First-principles data

HSE06 on r2SCAN geometries run on amorphous phase of InGaZnO₄ (3 K/ps quench), O atom (bonded to 2 In and 2 Zn; to 2 In and 1 Zn without the defect; 2.98 Å from the defect) at an O vacancy holding one H (charge -1; as H on metal; the missing O was bonded to 1 In, 1 Ga and 2 Zn; nearest metals Ga at 1.2 Å, Ga at 1.7 Å, Ga at 2.8 Å, Zn at 3.0 Å and In at 3.3 Å) (remark: such values missed their lab check; a learned potential made the glass; it may ionize in a larger cell; metals trap two of the electrons, and in HSE06 such forms are almost never as stable as charge +1) finished: quadrupole coupling C_Q of ¹⁷O = 2.88 MHz